Simulation summary

According to phonons alone in r2SCAN, at 300 K, ScZrTiB6 (P6mm, #183) (spin-orbit: if heavy) has a phonon-limited resistivity at 300 K of 8.94 μΩ cm and a mean free path of electrons at 300 K in r2SCAN, with any correction for spin-orbit coupling of 22.3 nm.

According to the Boltzmann equation for a metal (on r2SCAN's electron-phonon coupling, with PBEsol's spin-orbit correction), YBiTe (P4/nmm) (spin-orbit: if heavy) has a phonon-limited resistivity at 300 K of 42.69 μΩ cm, a phonon-limited resistivity at 300 K along the best direction in r2SCAN, with any correction for spin-orbit coupling of 29.11 μΩ cm, a ratio of the highest to the lowest resistivity by direction in r2SCAN, with any correction for spin-orbit coupling of 21.74, a mean free path of electrons at 300 K in r2SCAN, with any correction for spin-orbit coupling of 15.3 nm, a Drude lifetime of the electrons at 300 K in r2SCAN, with any correction for spin-orbit coupling of 17.0 fs and a resistivity at 300 K of a square wire 8 nm wide in r2SCAN, with any correction for spin-orbit coupling of 95.6 μΩ cm.

According to the Boltzmann equation for a metal (on r2SCAN's electron-phonon coupling, with PBEsol's spin-orbit correction), Ta2WTc (Fm-3m, #225) (spin-orbit: if heavy) has a phonon-limited resistivity at 300 K of 5.98 μΩ cm, a phonon-limited resistivity at 300 K along the best direction in r2SCAN, with any correction for spin-orbit coupling of 5.98 μΩ cm, a ratio of the highest to the lowest resistivity by direction in r2SCAN, with any correction for spin-orbit coupling of 1.00, a mean free path of electrons at 300 K in r2SCAN, with any correction for spin-orbit coupling of 18.1 nm, a Drude lifetime of the electrons at 300 K in r2SCAN, with any correction for spin-orbit coupling of 20.6 fs and a resistivity at 300 K of a square wire 8 nm wide in r2SCAN, with any correction for spin-orbit coupling of 19.8 μΩ cm.

According to the Boltzmann equation for a metal (on r2SCAN's electron-phonon coupling, with PBEsol's spin-orbit correction), Hf4CN3 (Pm-3m, #221) (spin-orbit: if heavy) has a phonon-limited resistivity at 300 K of 14.85 μΩ cm, a phonon-limited resistivity at 300 K along the best direction in r2SCAN, with any correction for spin-orbit coupling of 14.85 μΩ cm, a ratio of the highest to the lowest resistivity by direction in r2SCAN, with any correction for spin-orbit coupling of 1.00, a mean free path of electrons at 300 K in r2SCAN, with any correction for spin-orbit coupling of 6.2 nm, a Drude lifetime of the electrons at 300 K in r2SCAN, with any correction for spin-orbit coupling of 5.9 fs and a resistivity at 300 K of a square wire 8 nm wide in r2SCAN, with any correction for spin-orbit coupling of 23.1 μΩ cm.

According to phonons alone in PBEsol, with the spins held in order, at 300 K, Fe2Al (P-3m1, #164) has a phonon-limited resistivity at 300 K of 8.01 μΩ cm and a phonon-limited mean free path of electrons at 300 K of 14.7 nm.

According to phonons alone in r2SCAN, at 300 K, YBC5 (Amm2, #38) (spin-orbit: if heavy) has a phonon-limited resistivity at 300 K of 25.66 μΩ cm and a mean free path of electrons at 300 K in r2SCAN, with any correction for spin-orbit coupling of 13.6 nm.

According to phonons alone in r2SCAN, at 300 K, Co3CuAl4Si2 (P-3m1, #164) (spin-orbit: if heavy) has a phonon-limited resistivity at 300 K of 11.26 μΩ cm and a mean free path of electrons at 300 K in r2SCAN, with any correction for spin-orbit coupling of 19.1 nm.

At the phonons alone in PBEsol, with the spins held in order, at 300 K level, MnCo3 (P4/mmm, #123) shows a phonon-limited resistivity at 300 K of 8.75 μΩ cm and a phonon-limited mean free path of electrons at 300 K of 18.0 nm.

According to phonons alone in PBEsol, with the spins held in order, at 300 K, CoNi (Pmma, #51) has a phonon-limited resistivity at 300 K of 2.21 μΩ cm and a phonon-limited mean free path of electrons at 300 K of 61.7 nm. In experiments on CoNi (Fm-3m), the resistivity is 24 μΩ cm (298 K).

At the the Boltzmann equation for a metal (on r2SCAN's electron-phonon coupling, with PBEsol's spin-orbit correction) level, Hf2CN (Fd-3m, #227) (spin-orbit: if heavy) shows a phonon-limited resistivity at 300 K of 11.63 μΩ cm, a phonon-limited resistivity at 300 K along the best direction in r2SCAN, with any correction for spin-orbit coupling of 11.63 μΩ cm, a ratio of the highest to the lowest resistivity by direction in r2SCAN, with any correction for spin-orbit coupling of 1.00, a mean free path of electrons at 300 K in r2SCAN, with any correction for spin-orbit coupling of 9.6 nm, a Drude lifetime of the electrons at 300 K in r2SCAN, with any correction for spin-orbit coupling of 9.6 fs and a resistivity at 300 K of a square wire 8 nm wide in r2SCAN, with any correction for spin-orbit coupling of 19.0 μΩ cm.

According to phonons alone in PBEsol, with the spins held in order, at 300 K, Co7Ni8Ga (P4/mmm) has a phonon-limited resistivity at 300 K of 3.67 μΩ cm and a phonon-limited mean free path of electrons at 300 K of 42.3 nm.

At the phonons alone in r2SCAN, at 300 K level, Zr3BeB5 (P-62m) (spin-orbit: if heavy) shows a phonon-limited resistivity at 300 K of 9.12 μΩ cm and a mean free path of electrons at 300 K in r2SCAN, with any correction for spin-orbit coupling of 18.4 nm.